At the r2SCAN meta-GGA level, an O atom (bonded to 1 In and 2 Zn; 2.31 Å from the defect) at an O vacancy (charge +2; the missing O was bonded to 1 In and 1 Ga; nearest metals In at 2.4 Å, Ga at 2.5 Å, In at 3.0 Å, Ga at 3.3 Å and Zn at 3.3 Å) in amorphous InGaZnO4 of low density (4.75 g/cm³) (remark: not checked against measurements; a learned potential made the glass; includes a lasting rearrangement of the glass; without the cell's charged background, about 0.2 eV higher per unit of positive charge; with the core hole its sign may differ) shows an initial-state O 1s binding-energy shift (relative to its element's mean in the defect-free film) of 0.46 eV and an initial-state O 1s binding-energy shift (relative to the same atom without the defect) of 0.37 eV.